Simulation summary

formula, symmetry, functional, remark, E_f [eV atom⁻¹], measured
alpha-quartz silica, No. 154, LAK, doubtful: it includes the strain energy of another functional's geometry, -3.06, "formation enthalpy -909.11 kJ/mol (chalcedony, 298.15 K)"